Calculations on the solution-phase Si-Si bond oxidation of SiF3-SiH3 (Si cluster model, oxidizer: H2O2, solvent: water) (microsolvated by 3 additional H2O, c(etchant) = 1 mol/L, oxidation in multiple steps) with LC-ωPBE-D3(BJ)/SMD//B3LYP-D4 (remark: this method missed its lab check; in ωB97M-V/SMD it lies below a neighboring minimum, so is no barrier from that side) yield a ΔG of TS2 vs. separated reactants (H transfer, 25 °C) of 28.9 kJ/mol. With LC-ωPBE-D3(BJ)/SMD//B3LYP-D4, we obtain for the aqueous cleavage of the Ga-As bond of Ga(OH)2(H2O)-AsH2 (a cluster model of GaAs) by water (2 further explicit waters, in pure water, hydrolysis) (remark: this method missed its lab check; in ωB97M-V/SMD it lies below a neighboring minimum, so is no barrier from that side; includes the metal's uptake of water; the metal may hold too few waters) a ΔG of TS2 vs. separated reactants (Ga–As cleavage, 25 °C) of 24.2 kJ/mol. With LC-ωPBE-D3(BJ)/SMD//B3LYP-D4, we obtain for the cleavage of the Si–N bond of the silicon nitride cluster model Si(NH2)F2-NH2 by H3PO4 in aqueous solution (3 additional explicit water molecules, 1 M etchant, associative mechanism) (remark: this method missed its lab check; in ωB97M-V/SMD it lies below a neighboring minimum, so is no barrier from that side) a ΔG of TS2 vs. separated reactants (H transfer, 25 °C) of 20.6 kJ/mol and a free energy of TS5 (2 H transfers) relative to isolated reactants at 25 °C of -88.1 kJ/mol. With ωB97M-V/SMD//B3LYP-D4, we obtain for Si(OSiH3)2F–OSiH3 + H2O (aqueous Si–O cleavage assisted by H3PO4, SiO2 cluster model) (3 additional explicit water molecules, 1 M etchant, associative mechanism) (remark: this method missed its lab check; in ωB97M-V/SMD it lies below a neighboring minimum, so is no barrier from that side) a ΔG of TS2 vs. separated reactants (H transfer, 25 °C) of 57.0 kJ/mol, a G_rel of the 3rd TS (H transfer, T = 25 °C, zero at separated reactants) of 61.9 kJ/mol and a Gibbs free energy of the fourth transition state (Si-O bond cleavage) relative to the separated reactants at 25 °C of 57.7 kJ/mol. With r²SCAN-D4/SMD//B3LYP-D4, we obtain for the aqueous cleavage of the Si-P bond of SiH2(OH)-PH2 (a cluster model of phosphorus-doped silicon) by HF (3 additional explicit water molecules, 1 M etchant, associative mechanism) (remark: this method missed its lab check; in ωB97M-V/SMD it lies below a neighboring minimum, so is no barrier from that side) a Gibbs energy of the Si–P cleavage/H-transfer transition state TS2 at 25 °C relative to the reactants at infinite separation of 39.9 kJ/mol. With PBE0-D3(BJ)/SMD//B3LYP-D4, we obtain for the breaking of the Si-N bond by H2F3⁻(aq) in SiN_x modeled as the cluster Si(NHSiH3)2(OH)-NHSiH3 (3 additional explicit water molecules, 1 M etchant, associative mechanism) (remark: this method missed its lab check; in ωB97M-V/SMD it lies below a neighboring minimum, so is no barrier from that side) a ΔG of TS2 vs. separated reactants (Si–N cleavage, 25 °C) of 16.8 kJ/mol. With DLPNO-CCSD(T)/CBS//B3LYP-D4 plus ωB97M-V/SMD solvation, we obtain for the hydrolysis of the Si-Si bond in SiH(SiH3)2-SiH3 (a cluster model of silicon) in aqueous solution (in neat water with 3 additional explicit waters, direct route without adduct formation) (remark: this method missed its lab check; in ωB97M-V/SMD it lies below a neighboring minimum, so is no barrier from that side) a ΔG(separated reactants → TS2) at 25 °C with 2 H transfers in TS2 of 143.8 kJ/mol. Calculations on the aqueous cleavage of the Si-Ge bond of SiH(GeH3)2-GeH3 (a cluster model of SiGe) by OH⁻ (3 further explicit waters, etchant at 1 mol/L, associative path) with PBE0-D3(BJ)/SMD//B3LYP-D4 (remark: this method missed its lab check; no saddle was found, so a constrained structure stands in for it) yield a ΔG of TS2 vs. separated reactants (Si–Ge cleavage, 25 °C) of 56.6 kJ/mol.